First-principles data

According to hybrid DFT (HSE06), In2NbVO8 in Amm2 has a lattice constant a of 6.680 Å, a lattice constant b of 5.872 Å, a lattice constant c of 8.723 Å, a density of 4.867 g/cm³, a mean distance to the nearest neighbour of 1.819 Å and a mean distance from V to its 4 nearest neighbours of 1.716 Å.